Simulation summary

PBEsol on r2SCAN+rVV10 geometries run on slab of Pca2_1 Hf₀.₅Zr₀.₅O₂(111) in contact on both sides with the (111) surface of short-circuited rhodium electrodes, 6 cation planes thick, ordered alloy, fcc Rh strained to fit the film, abrupt single-domain model, polarization counted from cubic fluorite, with 1/2 N added for each outermost cation at its top interface, polarized toward the top interface (remark: not checked against measurements) finished: n-type Schottky barrier shift at the top interface with respect to the stoichiometric case = 0.14 eV
PBEsol on r2SCAN+rVV10 geometries run on shorted FeCAP made of (111)-oriented Pca21 Hf₀.₅Zr₀.₅O₂ and Ru(0001) electrodes, 6 cation planes thick, ordered alloy, hcp Ru strained to fit the film, abrupt single-domain model, polarization counted from cubic fluorite, with Mg in place of all the outermost cations and 1 O removed for each outermost cation at its top interface, polarized toward the top interface (remark: not checked against measurements) finished: n-type Schottky barrier shift at the top interface with respect to the stoichiometric case = 0.25 eV